[r2SCAN shifted to the HSE06 gap] NaMgGaF6 (P-31c): ordinary refractive index at 589 nm = 1.39, refractive index along the c axis at 589 nm = 1.37
[r2SCAN+rVV10 shifted to the HSE06 gap] orthorhombic Nd₂USe₅ (Pnma, No. 62): index of refraction along a at a wavelength of 589 nm = 3.08, refractive index along the b axis at 589 nm = 3.56, refractive index along the c axis at 589 nm = 3.17
[r2SCAN+U shifted to the HSE06 gap] monoclinic MgCoSi₂O₆ (C2/c, No. 15): refractive index (589 nm, 29° from c) = 1.69, refractive index along the b axis at 589 nm = 1.70, n(589 nm) at 51° from the a axis = 1.70
[r2SCAN+rVV10 shifted to the HSE06 gap] triclinic C₆H₆Cl₂CuN₄ (P-1, No. 2): n(589 nm) at 19° from the a axis = 1.56, refractive index (589 nm, 30° from c) = 1.83, refractive index at 589 nm in a direction 53° from the b axis = 2.02
[r2SCAN+rVV10 shifted to the HSE06 gap] rhombohedral Cs₃Ac₃PaS₈ (R-3m, No. 166): ordinary refractive index at 589 nm = 2.12, refractive index along the c axis at 589 nm = 2.00
[r2SCAN+rVV10 shifted to the HSE06 gap] orthorhombic K₂GaI₃ (Immm, No. 71): index of refraction along a at a wavelength of 589 nm = 2.08, refractive index along the b axis at 589 nm = 2.16, refractive index along the c axis at 589 nm = 2.05
[r2SCAN+rVV10 shifted to the HSE06 gap] monoclinic C₁₃H₁₀BrNO (P2₁, No. 4): n(589 nm) at 14° from the a axis = 1.69, refractive index along the b axis at 589 nm = 1.96, refractive index (589 nm, 20° from c) = 2.49
[r2SCAN+rVV10 shifted to the HSE06 gap] triclinic Sr₂AgPbCl₈ (P-1, No. 2): refractive index at 589 nm in a direction 46° from the b axis = 1.84, refractive index (589 nm, 41° from c) = 2.25, refractive index at 589 nm in a direction 44° from the b axis = 2.47
[r2SCAN+rVV10 shifted to the HSE06 gap] orthorhombic CsLaMnTe₃ (Cmcm, No. 63): index of refraction along a at a wavelength of 589 nm = 2.75, refractive index along the b axis at 589 nm = 2.49, refractive index along the c axis at 589 nm = 2.81
[r2SCAN+rVV10 shifted to the HSE06 gap] C6H11Cl3O2 (P21): n(589 nm) at 12° from the a axis = 1.63, refractive index (589 nm, 19° from c) = 1.66, refractive index along the b axis at 589 nm = 1.67
[r2SCAN shifted to the HSE06 gap] orthorhombic BaSbO(BO₃) (Pnma, No. 62): index of refraction along a at a wavelength of 589 nm = 1.90, refractive index along the b axis at 589 nm = 2.05, refractive index along the c axis at 589 nm = 1.91
[r2SCAN+rVV10 shifted to the HSE06 gap] C7H6AgN5 (P21/c): refractive index along the b axis at 589 nm = 1.69, refractive index along the c axis at 589 nm = 2.00, n(589 nm) for E ⊥ bc = 2.31
[r2SCAN+rVV10 shifted to the HSE06 gap] monoclinic KCa₂BiCl₈ (P2/m, No. 10): refractive index (589 nm, 23° from c) = 1.83, n(589 nm) at 23° from the a axis = 1.85, refractive index along the b axis at 589 nm = 1.85
[r2SCAN+rVV10 shifted to the HSE06 gap] monoclinic AgN₂HO₆ (C2/c, No. 15): n(589 nm) at 20° from the a axis = 1.60, refractive index along the b axis at 589 nm = 1.80, refractive index (589 nm, 67° from c) = 1.95
[r2SCAN shifted to the HSE06 gap] Na3Y2RhO6 (C2/m): refractive index at 589 nm normal to the ab plane = 1.90, index of refraction along a at a wavelength of 589 nm = 2.04, refractive index along the b axis at 589 nm = 2.04
[r2SCAN+U shifted to the HSE06 gap] orthorhombic CsMgTiF₆ (Imma, No. 74): index of refraction along a at a wavelength of 589 nm = 1.49, refractive index along the b axis at 589 nm = 1.48, refractive index along the c axis at 589 nm = 1.48